Calculated properties

PBEsol ΔSCF on r2SCAN+rVV10 geometries run on bare alpha-Al2O3 (0001), N atom (bonded to 2 C and Zr, and to Al of the surface; one of 2 alike) of intact adsorbed ZrCp(NMe2)3, 0.73 nm⁻² coverage (remark: not checked against measurements; partly dissociated, with a bond stretched by over 18%; at best metastable, as a reacted form is lower) finished: N 1s CLS w.r.t. N coordinated to 2 C and 1 Zr in the free CpZr(NMe2)3 molecule = 0.38 eV
r2SCAN+rVV10 run on slab model of the orthorhombic Pca21 HfO2 (001) surface (free-standing, 4 cation layers), P ∥ c, 2 H2O(ads) per face, 26 Å² cell (remark: not checked against measurements) finished: parent-crystal ΔE vs. bulk monoclinic (P21/c) = 44.8 meV per cation
HSE06 on r2SCAN geometries run on low-density amorphous structure of InGaZnO4 at 5.24 grams per cubic centimetre, O atom (neighbours Ga at 1.96 Å (which has 5 O), In at 2.07 Å (5 O), In at 2.08 Å (4 O); 3.39 Å from the defect) at an O vacancy (charge +1; the missing O was bonded to 2 In and 1 Ga; nearest metals In at 1.9 Å, In at 2.0 Å, Ga at 2.1 Å, Ga at 2.9 Å and In at 3.5 Å) (remark: a learned potential made the glass; this form is never the stable one in HSE06) finished: s-orbital spin population in the atom's PAW sphere = 0.008 electrons, p-electron spin moment of the atom within its PAW sphere = 0.055 electrons
r2SCAN+rVV10 run on EtOH adsorbed on GaN(0001), with NH2 on three in four of the top Ga atoms and NH3 on the rest, molecular adsorbate, areal density 0.95 nm⁻² (remark: the slab has an unscreened polarization field) finished: net Bader charge of the adsorbate = -0.05 e, vacuum level shift upon adsorption = 0.18 eV
HSE06 + Boltzmann transport with a constant mean free path run on α-pentatantalum trisilicide [I4/mcm, no. 140], r2SCAN-relaxed structure (remark: the same calculation in r2SCAN missed its lab check) finished: ordinary Hall coefficient for B ∥ a and ωcτ ≪ 1 at 295 K (RH < 0 for electrons) = -4.09 ×10⁻¹⁰ m³/C, low-field ordinary Hall coefficient RH at 295 K for B ∥ c = -5.53 ×10⁻¹⁰ m³/C, 295 K ordinary Hall coeff. (low field, avg. over directions, − for electrons, + for holes) = -4.57 ×10⁻¹⁰ m³/C
transition-state theory on r2SCAN+rVV10 run on a-SiO2 with an OH site density of 4.1 sites/nm², reaction toluidine → C7H8N* + H* (by N-H scission, opening one of the surface's Si-O bonds; toluidine = p-toluidine), in-plane cell area 1.45 nm², pressure of the gas 10 Pa (remark: this method missed its lab check on sticking probabilities; one patch of a glass that a learned potential made; the slab has a lower form; with estimated vibrations) finished: log10(A / s⁻¹) for the reaction from the adsorbed state at 250 °C = 12.2, log10 of the first-order rate constant for reaction of the adsorbed species, in s⁻¹, at 250 °C = -1.0
ωB97M-V/SMD//B3LYP-D4 with no outer waters run on water-solvated [B(C2H3O2)(OH)2] complex, trigonal planar, singlet, ligand bound by 1 carboxyl O; ligand, in any protonation state: acetate finished: HOMO eigenvalue = -10.971 eV, LUMO energy level (E_LUMO, potentially a diffuse state) = 0.664 eV, implicit-solvent free energy of solvation = -41.2 kJ mol⁻¹, molecular dipole moment = 5.70 D
r2SCAN meta-GGA run on cubic Cu (copper) [Fm-3m, no. 225], brittle cleavage along a (111) sheet of In solutes occupying Cu lattice sites, In areal density 4.52 nm⁻², i.e. 1 per 4 in-plane primitive cells, uncharged cell, interlayer spacing 2.06 Å at the cut (remark: this method missed its lab check) finished: change in relaxed ideal work of fracture per In atom (energy at the new surface minus that in the bulk, negative if embrittling) = -1.34 eV, relaxed (W_sep − W_sep,pure)/W_sep,pure = -30.8 %
ωB97M-V//PBE0-D3(BJ) run on gas-phase reaction As(vinyl)Cl2 → AsCl2 + vinyl (remark: not checked against measurements) finished: bond dissociation enthalpy (BDE) at 298 K = 291.9 kJ mol⁻¹, Gibbs free energy change of the reaction at 298 K and 1 bar = 239 kJ mol⁻¹, Gibbs free energy change of the reaction at 500 K and 1 bar = 203 kJ mol⁻¹, Gibbs free energy change of the reaction at 700 K and 1 bar = 167 kJ mol⁻¹
HSE06 on r2SCAN+rVV10 geometries run on free-standing ZrO2 slab (parent phase: tetragonal P42/nmc, orientation: (112), cation layers: 4), clean slab, indexed to a 3.6 × 3.6 × 5.2 Å bulk cell (remark: not checked against measurements; the film left that phase as it relaxed, and what it became depends on the search) finished: surface excess energy per unit area relative to the parent crystal, averaged over both sides = 1.294 J/m², energy with respect to the bulk monoclinic (P21/c) phase = 842.0 meV per cation, magnitude of the vacuum-level offset between the two faces = 0.00 eV
HSE06 on r2SCAN geometries run on amorphous In-Ga-Zn-O (In:Ga:Zn = 2:2:1), In atom (bonded to 5 O; 2.63 Å from the defect) at interstitial H (charge -1; as a hydroxyl; nearest metals In at 2.6 Å, In at 2.6 Å, In at 2.8 Å, Zn at 3.1 Å and In at 3.2 Å) (remark: such values missed their lab check, which had only other elements; a learned potential made the glass; metals trap two of the electrons, and in HSE06 such forms are almost never as stable as charge +1; includes a lasting rearrangement of the glass) finished: ¹¹⁵In NQCC (C_Q) = -156 MHz
r2SCAN+rVV10//rev-vdW-DF2 run on BH3 + Cl → BH2 + HCl reaction with all species adsorbed on Ru(0001) (remark: not checked against measurements) finished: ΔE_rxn (species adsorbed separately) = 2.24 eV
DD-r2SCAN run on c-elemental silicon, F_i center, lowest formation energy configuration for each q finished: triply degenerate eigenvalue of the elastic dipole tensor (q = -1, EF = Ev, > 0 for dilatation of the crystal) = 3.5 eV
HSE06 hybrid DFT run on an O vacancy with 2 Al in place of 2 Hf beside it near the interface of amorphous HfO2 on amorphous In3GaZn2O8, 0.1 Å into the amorphous HfO2 from interface 1 (remark: one site in one model; shallow levels aren't counted; a nearby site is lower; a lower state of another sort isn't counted; includes a wider rearrangement of the stack) finished: lowest-formation-energy charge state with the Fermi level at the valence band edge of amorphous In3GaZn2O8 = 2 e, thermodynamically stable charge state for EF at the a-In3GaZn2O8 CBM = 0.00 e
r2SCAN+rVV10//rev-vdW-DF2 run on the reaction CH3CH(C)OH* → CH3CHC* + OH* on Co(0001) (remark: not checked against measurements) finished: ΔE_rxn (species adsorbed separately) = -1.12 eV
r2SCAN meta-GGA run on HfZrO4 [Pc], Co on Hf's site, net spin 4 μB at charge +1 and 5 μB at charge 0, in a metastable form at charge +1 (remark: the same atoms are lower as another defect; may be a broken-symmetry spin state; a lower electronic state was found; the spin is unsure; the host also self-traps holes; such barriers missed their lab check, and real ones can be far lower) finished: classical barrier for hole capture at charge state 0 (configuration-coordinate diagram) = 0.09 eV